Simulation summary

Formula, Space group, System, Functional, Remark, Calculated band gap [eV]
BaHgO2, No. 166, -, RS-DDH, -, 4.76
ZrCr2Se, Cmcm, -, HSE06, not the ground state; doubtful, 0.00
ordered AlSe0.5S0.5, No. 67, 2 + 2 superlattice, TASK, -, 1.48
BrCl2Cs, No. 166, -, PBEsol, -, 2.34
BaSrCaIn2Sb4, Cm, 1 + 1 superlattice, PBEsol, -, 0.00
Ba3PtAu8, R-3m, -, HSE06, -, 0.00
VPt, P4/mmm, -, SCAN+rVV10, -, 0.00
AgKPRb, No. 40, -, HSE06, -, 1.87